Calculated properties

crystal & space group & case & theory & remark & result \\
\hline
(100) Au1 Hg2 Rh3 Y2 surface & #6 & - & r²SCAN+rVV10 & - & surface energy per unit area 1.41 J m⁻² \\
Cu3 Te5 Ti2 Tl1 & #63 & - & r2SCAN & - & G 22 GPa; elastic modulus 58 GPa \\
Ho1 Sn1 Ti3 & #51 & - & r2SCAN & 4f moments left out & net magnetization 0.14 μ_B/atom \\
Rb3 Sb2 Sm1 & #72 & spin polarisation off & r²SCAN+rVV10 & - & volume per atom 46.0 Å^3/atom \\
NiMnAl2O6 & R3 & - & r²SCAN+U & - & maximum on-site magnetic moment 2.67 μ_B; net magnetization 0.13 T; FM stabilisation energy against the most favourable competing order -4 meV per magnetic atom \\
Ti4In3B2 & Pmmm & - & r2SCAN & - & volume per atom 15.8 Å^3/atom \\
C1 Fe1 O4 Tl1 & #173 & - & r²SCAN+U & - & volume per atom 14.2 Å^3/atom \\
Al1 Li1 Si2 & #44 & - & r2SCAN & - & net magnetization 0.00 μ_B/atom \\
MgB12H9 & Cm & - & HSE06 & - & calculated band gap Eg 3.65 eV \\
Bi12 Nb1 Rh3 & #148 & - & r2SCAN & - & G 29 GPa; elastic modulus 77 GPa \\
Cl5 Cs3 Mn1 & #140 & - & r²SCAN+U & - & compression modulus 13 GPa \\
Cu1 Ga3 O5 & #12 & - & r2SCAN & - & mass density 6.00 g cm⁻³; energy above the convex hull of competing phases 35 meV atom⁻¹; cohesive energy per atom 4.75 eV/atom \\
Au1 Bi1 W5 & #156 & - & r2SCAN & - & volume per atom 18.8 Å^3/atom \\
Te3 Y1 Zr2 & #44 & - & r²SCAN+rVV10 & the magnetic order is undecided & net magnetization 0.09 μ_B/atom \\
SrGaS3 & P-1 & - & r2SCAN & - & net magnetization 0.00 μ_B/atom \\
As1 Fe1 Ge2 Ni2 & #62 & - & r2SCAN & - & mass density 7.98 g cm⁻³; cohesive energy per atom 4.28 eV/atom; DOS(EF) 0.386 per eV per atom \\
F3 Rb1 V1 & #194 & - & r2SCAN & - & maximum on-site magnetic moment 2.14 μ_B; net magnetization 0.00 T; FM stabilisation energy against the most favourable competing order -180 meV per magnetic atom \\
Ag1 Ca2 Ni1 & #12 & - & r2SCAN & - & mass density 4.01 g cm⁻³; energy above the convex hull of competing phases 23 meV atom⁻¹; cohesive energy per atom 3.11 eV/atom; DOS(EF) 0.64 per eV per atom \\
Ba2GaO3 & Cmc21 & - & r2SCAN & the magnetic order is undecided & net magnetization 0.08 μ_B/atom \\
Ga2B & C2/c & - & r2SCAN & - & volume per atom 15.8 Å^3/atom \\
(0001) ordered Cs₀.₅Rb₀.₅K₂P surface & #166 & - & r2SCAN & may be polar & surface energy per unit area 0.31 J m⁻² \\
Li2 Ni1 O2 & #36 & - & r²SCAN+U & - & G 67 GPa; elastic modulus 167 GPa \\
Co1 Cu1 Fe1 S4 Zn1 & #17 & - & r²SCAN+rVV10 & - & E_f -0.61 eV/atom \\
Mn3 Mo1 N4 & #38 & - & r2SCAN & - & E_f -0.57 eV/atom \\